Simulation summary

Q: What does HSE06 ΔSCF on r2SCAN geometries give for an In atom (neighbours O at 2.03, 2.17, 2.20, 2.28 and 2.42 Å; H at 1.80 Å; nearest metal Ga at 2.96 Å; 1.8 Å from the defect) at interstitial H (charge -1; as H on metal; nearest metals In at 1.8 Å, Zn at 1.9 Å, Zn at 2.1 Å, Zn at 2.3 Å and In at 3.2 Å) in amorphous InGaZnO4 (cooled at 3 K/ps) (remark: not checked against measurements; a learned potential made the glass; usually not the lowest form at this charge; includes a lasting rearrangement of the glass; without the cell's charged background, about 0.2 eV higher per unit of positive charge)?
A: The core-electron binding energy shift ΔCEBE of In 3d from the In mean in the defect-free film is -0.37 eV.

Q: What does HSE06-D3(BJ)//r2SCAN+rVV10 with a CCSD(T) cluster correction give for the etch step (*O)3SiF + H2O(g) + H2O(g) → (*O)2SiF(OH) + *OH + H2O(g) (H2O breaking the Si-O back bond, with a second H2O as the proton's relay) on OH-terminated amorphous SiO₂ (4.1 OH nm⁻²) (at the Si that starts bonded to F at 1.58, O at 1.60, O at 1.61 and O at 1.63 Å, whose 1.61 Å bond breaks, 1.45 nm² cell) (remark: r2SCAN+rVV10 missed its lab check on barriers; a higher saddle may lie on the way; one patch of a glass that a learned potential made; one site of one small amorphous model; other bonds change too; the reference surface relaxed to a lower form; the surface is metastable, as it has a lower form)?
A: The activation barrier relative to the adsorbed reactants is 1.10 eV, the ETS (relative to separated reactants) is -0.01 eV and the reverse activation energy relative to the adsorbed products is 1.72 eV.